DFT results

CuTlBr2F [P4/mmm] by r²SCAN → net magnetization 0.00 μB/atom
Cs2SbF8 [C2/m] by r2SCAN shifted to the HSE06 gap → RI (long-wavelength limit) 1.40, high-frequency dielectric constant ε∞ 1.95, n(589 nm) 1.41, long-wavelength birefringence 0.111, refractive-index anisotropy at 589 nm 0.131, Abbe value 43
V2MnTe4 [C2/m] by r²SCAN → shear modulus 27.6 GPa, E-modulus 70.5 GPa, Poisson coefficient 0.28, mass density 6.27 g/cm^3, incompressibility K 52.4 GPa, universal anisotropy index (5G_V/GR + KV/KR − 6) 0.48
Y2TlNa3O6 [C2/m] by r2SCAN shifted to the HSE06 gap → RI (long-wavelength limit) 1.93, high-frequency dielectric constant ε∞ 3.74, n(589 nm) 2.00, long-wavelength birefringence 0.117, refractive-index anisotropy at 589 nm 0.134, Abbe value 20